Within r2SCAN, Pd₂YCaAs₂ [#164] is found to have a density of states N(E) averaged over approximately E_F ± 0.2 eV of 0.255 states/eV per atom.
InNiMg₅ [#123] (-1.5% (001) biaxial strain) was studied in HSE06, where its density of states N(E) averaged over approximately E_F ± 0.2 eV equals 0.299 states/eV per atom.
Fe2P-type Pd₂Si (+2% (101̄0) biaxial strain) was studied in LDA, where its density of states N(E) averaged over approximately E_F ± 0.2 eV equals 0.222 states/eV per atom.
MnNb₅ [#123] was studied in TPSS, where its density of states N(E) averaged over approximately E_F ± 0.2 eV equals 0.958 states/eV per atom.
double perovskite SmNaCs₂Cl₆ was studied in r2SCAN, where its density of states N(E) averaged over approximately E_F ± 0.2 eV equals 0.836 states/eV per atom, its spin polarisation of the electronic states near the Fermi level equals 100 % and its maximum atom-resolved spin moment equals 4.979 μB.
Cu₂O [#74] (+0.5% (010) biaxial strain) was studied in PBEsol, where its density of states N(E) averaged over approximately E_F ± 0.2 eV equals 0.137 states/eV per atom, its strain energy equals 0.043 meV/atom and its mean in-plane stress (negative in compression) equals 0.412 GPa.
Within PBEsol, Ga₂CuNi₃Hf₂ [#156] (+0.75% [0001] uniaxial strain) is found to have a density of states N(E) averaged over approximately E_F ± 0.2 eV of 0.458 states/eV per atom, a strain energy of 0.561 meV/atom and a longitudinal stress in uniaxial tension (+) or compression (−) of 1.749 GPa.
Ga₂CaSr₂As₄ [#12] was studied in revTPSS, where its density of states N(E) averaged over approximately E_F ± 0.2 eV equals 0.070 states/eV per atom.
Co₂MnB₄ [#71] was studied in PBEsol, where its density of states N(E) averaged over approximately E_F ± 0.2 eV equals 0.401 states/eV per atom, its spin polarisation of the electronic states near the Fermi level equals 41.70 %, its G_H equals 166.1 GPa, its Young's modulus (Voigt–Reuss–Hill average) equals 422.6 GPa, its maximum atom-resolved spin moment equals 1.449 μB and its Hill-averaged Poisson ratio equals 0.273.
Within optB88-vdW, Nb₂SrBaO₆ [#44] (with the lattice vectors of BaSrTi₂O₆) is found to have a density of states N(E) averaged over approximately E_F ± 0.2 eV of 0.217 states/eV per atom.
Within OFR2, NbTa₂CrN₄ [#160] is found to have a density of states N(E) averaged over approximately E_F ± 0.2 eV of 0.407 states/eV per atom, a spin polarisation of the electronic states near the Fermi level of 2.53 % and a maximum atom-resolved spin moment of 2.592 μB.
Within PBEsol, Hf4ZnGaN2 [P-6m2] is found to have a density of states N(E) averaged over approximately E_F ± 0.2 eV of 0.308 states/eV per atom.
Pt3Si [C2/m] (-1.5% biaxial strain in the (001) plane) was studied in PBEsol, where its density of states N(E) averaged over approximately E_F ± 0.2 eV equals 0.219 states/eV per atom, its strain energy equals 5.633 meV/atom and its mean in-plane stress (negative in compression) equals -4.030 GPa.
CrFe2Rh [I4/mmm] was studied in TASK, where its density of states N(E) averaged over approximately E_F ± 0.2 eV equals 1.338 states/eV per atom, its mean Fermi velocity ⟨v_F⟩ equals 2.803 10⁵ m/s, its spin polarisation of the electronic states near the Fermi level equals 17.60 % and its maximum atom-resolved spin moment equals 3.008 μB.
Within rSCAN, Pt₂PdSi₄ [#166] (-2.4% (0001) biaxial strain) is found to have a density of states N(E) averaged over approximately E_F ± 0.2 eV of 0.320 states/eV per atom.
Within TASK, SnPt₄Sr₂GeSi₂ [#115] is found to have a density of states N(E) averaged over approximately E_F ± 0.2 eV of 0.361 states/eV per atom.
Ir4HgAl3 [P4/mmm] was studied in LDA, where its density of states N(E) averaged over approximately E_F ± 0.2 eV equals 0.253 states/eV per atom.
TiSiGe [Fdd2] was studied in r2SCAN, where its density of states N(E) averaged over approximately E_F ± 0.2 eV equals 0.345 states/eV per atom.
PtRu [#123] ([001]–[100] shear strain: +2.25%) was studied in vdW-DF-C09, where its density of states N(E) averaged over approximately E_F ± 0.2 eV equals 1.369 states/eV per atom, its mean Fermi velocity ⟨v_F⟩ equals 4.746 10⁵ m/s, its strain energy equals 4.952 meV/atom and its shear stress τ equals 4.769 GPa.
SrMnNiAs2 [I-4m2] was studied in HSE06 (remark: doubtful), where its density of states N(E) averaged over approximately E_F ± 0.2 eV equals 0.259 states/eV per atom, its spin polarisation of the electronic states near the Fermi level equals 68.24 % and its maximum atom-resolved spin moment equals 3.881 μB.
Within PBEsol+SOC, SnGaLa [#191] is found to have a density of states N(E) averaged over approximately E_F ± 0.2 eV of 0.358 states/eV per atom.
CuNi₆Ge [#187] was studied in LDA, where its density of states N(E) averaged over approximately E_F ± 0.2 eV equals 1.401 states/eV per atom, its spin polarisation of the electronic states near the Fermi level equals -27.09 % and its maximum atom-resolved spin moment equals 0.196 μB.
Within r2SCAN+rVV10, Ru₄MoTi₅ [#123] is found to have a density of states N(E) averaged over approximately E_F ± 0.2 eV of 0.487 states/eV per atom.
Co₅W [#65] was studied in PBEsol, where its density of states N(E) averaged over approximately E_F ± 0.2 eV equals 1.178 states/eV per atom, its spin polarisation of the electronic states near the Fermi level equals -32.66 % and its maximum atom-resolved spin moment equals 1.256 μB.